Calculated properties

compound, symmetry, system, theory, remark, result
a free-standing (010) film of 6 cation layers cut from monoclinic (P21/c) HfO2, -, "1×2 cell, bare", r²SCAN on r²SCAN+rVV10 geometries, not checked against measurements, surface energy per unit area (mean of both faces) 1.56 J/m²; E_rel (reference: bulk monoclinic P21/c) 428.5 meV per cation; magnitude of the vacuum-level offset between the two faces 0.00 eV
"freestanding Hf0.5Zr0.5O2 membrane with (010) faces and 6 cation layers, derived from the polar oIII polymorph (Pca2_1)", -, "Ps along c, interleaved Hf and Zr atomic layers, double-sided HCl adsorption, 1 per side per 27 Å² cell", PBEsol on r²SCAN+rVV10 geometries, not checked against measurements, "surface energy per unit area (mean of both faces, relative to the crystal and free HCl at 0 K) 0.63 J/m²; excess energy over the bulk monoclinic (P21/c) polymorph and free HCl molecules at 0 K 230.4 meV per cation; energy of the parent bulk crystal relative to the bulk monoclinic (P21/c) phase 55.2 meV per cation; E_ads per HCl on the clean slab (negative if exothermic) -1.941 eV"
"freestanding ZrO2 membrane with (010) faces and 6 cation layers, derived from the polar oIII polymorph (Pca2_1)", -, "c as the polar axis, uptake of 2 H2O per surface in a 27 Å² cell", LDA on r²SCAN+rVV10 geometries, the same calculation in r2SCAN+rVV10 missed its lab check, "surface energy per unit area (mean of both faces, relative to the crystal and free H2O at 0 K) -0.45 J/m²; E_ads per H2O on the clean slab (negative if exothermic) -1.994 eV"
MoSi2, -, "(4 3 -3) surface, C11b structure, unreconstructed, vicinal to (110)", DFT (PBEsol), not checked against measurements, surface energy per unit area 2.63 J/m²
6-cation-layer brookite TiO2(001) slab in vacuum, -, "clean slab, indexed to a 9.2 × 5.4 × 5.1 Å bulk cell", one-shot HSE06 on r²SCAN+rVV10 orbitals and geometries, not checked against measurements, surface energy per unit area (mean of both faces) 0.94 J/m²
freestanding 6-cation-layer (-201) slab cleaved from bulk C2/m β-Ga2O3, -, "indices based on a 12.2 × 3.0 × 5.8 Å unit cell, 2×1 supercell, coverage of 1 H2O per 45 Å² on each side", r²SCAN on r²SCAN+rVV10 geometries, the same calculation in r2SCAN+rVV10 missed its lab check, "surface energy per unit area (mean of both faces, relative to the crystal and free H2O at 0 K) 0.52 J/m²; E_ads per H2O on the clean slab (negative if exothermic) -1.557 eV"
RhSi (011), "Pnma, orthorhombic", "outer planes as cut: Rh2/Si2/Si2/Rh2 at depths of 0.0/0.7/1.8/2.5 Å, axes: 5.6 × 3.1 × 6.4 Å", RPBE//rev-vdW-DF2, not checked against measurements, surface energy per unit area 2.00 J/m²
a free-standing (110) film of 11 cation layers cut from zinc blende (F-43m) GaN, -, "indexed on a 4.5 × 4.5 × 4.5 Å cell, bare", PBEsol on r²SCAN+rVV10 geometries, not checked against measurements, surface energy per unit area (mean of both faces) 1.94 J/m²; energy relative to bulk wurtzite (P63mc) 326.8 meV per cation; energy of the crystal that it was cut from relative to the bulk wurtzite (P63mc) phase 11.9 meV per cation; magnitude of the vacuum-level offset between the two faces 0.00 eV